DFT results

We ran SCAN0 on MgBeGe2P4 (#82) (ε_biax = -1% in the (110) plane) and found that its theoretical bandgap is 2.65 eV. We ran vdW-DF on LaAuAl5 (P4/mmm) and found that its mean density of states in a window of roughly ±0.2 eV centred on EF is 0.347 states/eV per atom. When delta-Pd2Al3 (#164) (ε_biax = +2% in the (11-20) plane) is calculated with DFT (r2SCAN), the mean density of states in a window of roughly ±0.2 eV centred on EF is 0.221 states/eV per atom and the mean in-plane stress σ∥ (positive = tensile) is 4.773 GPa. We ran hybrid DFT (HSE06) on ordered PbSe0.75Te0.25 (#47) and found that its theoretical bandgap is 0.62 eV. When B3PAsSb (#8) is calculated with DFT (r2SCAN), the formation enthalpy is -0.03 eV atom⁻¹. We ran DFT (r2SCAN) on Mg2GeS4 (#227) and found that its ρ is 3.028 g/cm³, its average nearest-neighbour interatomic distance is 2.342 Å, its lattice parameter a is 10.30 Å and its mean distance between the S site and its first-shell neighbors is 2.254 Å. When CaCo3B2 (#191) is calculated with hybrid DFT (HSE06), the theoretical bandgap is 0.00 eV. We ran vdW-DF2 on MoTiSiC3 (#156) and found that its average volume per atom is 12.8 Å³/atom. When RbI2 (#12) (lattice fixed to that of CsI2) is calculated with DFT (r2SCAN), the direction-averaged optical dielectric constant is 3.689 and the static refractive index n(0) averaged over directions is 1.921. We ran hybrid DFT (HSE06) on ZrMoN (#31) (lattice fixed to that of TiMoN) and found that its mean density of states in a window of roughly ±0.2 eV centred on EF is 0.391 states/eV per atom. When TiMoSi2 (#71) is calculated with DFT-PBEsol (remark: without LO-TO splitting), the highest optical phonon frequency at Γ is 414 cm^-1. When AuInI4 (#82) is calculated with PBEsol+D3, the formation enthalpy is -0.65 eV atom⁻¹. When CoFe8 (#139) is calculated with DFT-PBEsol, the mean density of states in a window of roughly ±0.2 eV centred on EF is 1.606 states/eV per atom, the Voigt–Reuss–Hill shear modulus is 198.3 GPa, the E_Hill is 492.3 GPa, the elastic stiffness coefficient c11 is 632.1 GPa, the elastic stiffness coefficient c12 is 85.60 GPa and the elastic stiffness coefficient c13 is 235.0 GPa. We ran hybrid DFT (HSE06) on Sr2AgAuO4 (#12) (ε_biax = +1% in the (100) plane, all other strains zero) and found that its theoretical minimum direct band gap is 1.951 eV, its strain energy Es is 1.807 meV per atom and its mean in-plane stress σ∥ (positive = tensile) is 1.820 GPa. When BeMg2CdTe4 (P-42m) is calculated with SevenNet-l3i5 (machine-learned potential), the bulk modulus B is 39 GPa. When YPdP (#194) (ε_biax = +2% in the (0001) plane) is calculated with PET-OMat-S (machine-learned potential), the lowest zone-center optical phonon frequency (negative if imaginary) is 41.65 cm^-1. When TlAlPAs (#8) is calculated with PET-OMat-S (machine-learned potential), the Voigt–Reuss–Hill shear modulus is 29.87 GPa, the E_Hill is 76.03 GPa, the isotropic Poisson ratio (VRH) is 0.273, the longitudinal wave speed cL in a polycrystal is 4.190 km s⁻¹, the transverse acoustic velocity vT in polycrystalline form is 2.343 km s⁻¹ and the θD from the mean sound velocity is 263.0 K. When YTiO (P4/nmm) (on the lattice of ScTiO) is calculated with PBEsol+SOC, the mean density of states in a window of roughly ±0.2 eV centred on EF is 0.854 states/eV per atom. We ran hybrid DFT (HSE06) on LaPdZn2Al (Imm2) and found that its lowest zone-center optical phonon frequency (negative if imaginary) is 74.23 cm^-1. We ran DFT (r2SCAN) on MgSe (R3m) and found that its average volume per atom is 26.2 Å³/atom. When CaMg2In2N4 (#8) is calculated with PET-MAD-S 1.6 (machine-learned potential), the average volume per atom is 14.5 Å³/atom. When Sc2SiGeS6 (R3) is calculated with rVV10, the Voigt–Reuss–Hill shear modulus is 20.73 GPa, the E_Hill is 52.34 GPa, the elastic stiffness coefficient c11 is 114.5 GPa, the elastic stiffness coefficient c12 is 29.08 GPa and the elastic stiffness coefficient c13 is 12.81 GPa. When In3AlP2As2 (P3m1) (-3% uniaxial strain along [1-100]) is calculated with CHGNet 0.3.0 (machine-learned potential), the average volume per atom is 25.8 Å³/atom. We ran WC on LaAgF4 (#123) and found that its lowest zone-center optical phonon frequency (negative if imaginary) is 73.05 cm^-1.